Task: estimate the DFT (PBEsol) result for La$_{2}$Zn$_{7}$Ag [No. 38] (remark: doubtful: the cell and its end members may not have kept one structure).
Answer: enthalpy of mixing ΔH$_{mix}$ from the Cmcm end members LaZn$_{4}$ and LaAg$_{4}$ 8.772 meV atom⁻¹

Task: estimate the PET-MAD-S 1.6 (machine-learned potential) result for Sc10BC [C2/m].
Answer: Voigt–Reuss–Hill shear modulus 27.55 GPa, Young's modulus (Voigt–Reuss–Hill average) 70.95 GPa, highest zone-center phonon frequency of the computed cell 511.6 cm^-1, Poisson's ratio (Hill) 0.288, aggregate compressional wave velocity V$_{P}$ 5.584 km/s and polycrystalline shear wave velocity 3.049 km/s

Q: What does PBEsol+DMFT give for a neutral Hf-site vacancy in HfTiN$_{2}$ [No. 194] (cell size N$_{atoms}$ = 32)?
A: The largest persistent d-electron local moment in the paramagnet is 0.121 Bohr magnetons and the largest instantaneous d-electron local moment is 1.438 Bohr magnetons.

Q: What does MS0 give for Pb substituting for Ir in RhIrB$_{2}$O$_{6}$ [No. 148] (1 of 4 replaced)?
A: The theoretical largest E$_{g}$ near the Fermi energy is 1.204 eV and the theoretical ε(lowest unoccupied) − ε(highest occupied) is 0.000 eV.

Task: estimate the HSE06 hybrid DFT result for a neutral Hf-site vacancy (6-fold site) in Hf$_{3}$C$_{2}$Si [No. 194] (cell size N$_{atoms}$ = 36).
Answer: DOS near E$_{F}$ (about ±0.4 eV) 0.210 states/eV per atom

Task: estimate the DFT (PBEsol) result for the (100) surface of Rh3Ni [I4/mmm] (5.6 Å film).
Answer: specific surface energy 2.72 J/m²

Task: estimate the rev-vdW-DF2 result for a sheet of 2H-WS2 [P63/mmc] (2 layers).
Answer: cleaving energy 0.38 J/m²

Task: estimate the PET-OMAD-S (machine-learned potential) result for a neutral C interstitial in TiCuAl$_{6}$ [No. 65] (32-atom supercell, elemental reference states).
Answer: ΔE$_{f}$ 1.58 eV

Task: estimate the HISS+SOC result for a 2D slab of HfTeHI [No. 160] (layer count 2).
Answer: conduction-band effective mass 1.12 mₑ

Task: estimate the HSE12s result for the (010) surface of AuZn5 [P21/m] (8.0 Å film) (remark: doubtful: it includes the strain energy of another functional's geometry).
Answer: specific surface energy 0.93 J/m²

Q: What does r2SCAN meta-GGA give for the (110) IrPtSi surface [No. 216] (9.9 Å thick layer)?
A: The DOS near E$_{F}$ (about ±0.2 eV) is 0.406 states/eV per atom.

Task: estimate the TASK result for the (100) PbB$_{2}$Se$_{4}$ surface [No. 97] (14.8 Å thick layer).
Answer: conduction band minimum below the vacuum level 3.19 eV

Q: What does r2SCAN+rVV10 give for a neutral Sb-site vacancy (4-fold site) in Sr$_{2}$Rh$_{4}$NiSb$_{3}$ [No. 115] (30-atom supercell, elemental reference states) (remark: doubtful: it includes the strain energy of another functional's geometry)?
A: The ΔE$_{f}$ is 3.06 eV.

Q: What does AM05 give for Pb$_{4}$Sn$_{4}$S$_{7}$Se [No. 6]?
A: The theoretical ε(lowest unoccupied) − ε(highest occupied) is 0.025 eV.

Task: estimate the PBEsol+SOC result for Co substituting for Si in cubic barium disilicide (1 of 32 replaced).
Answer: net spin magnetic moment per cell 0.991 Bohr magnetons, maximum local spin moment 0.507 Bohr magnetons and maximum on-site orbital magnetic moment (absolute value) 0.043 Bohr magnetons

Q: What does DFT-LDA give for K$_{2}$Mg$_{2}$AsBi [No. 99] (remark: doubtful)?
A: The m$_{h}$* (harmonic average over directions) is 0.464 mₑ.